Computed values

formula  space group  method  computed widest gap near the Fermi level [eV]  computed gap between filled and empty levels [eV]
LiCa<sub>2</sub>ReO<sub>6</sub>  C2/m  PBE0-1/3  4.838  4.838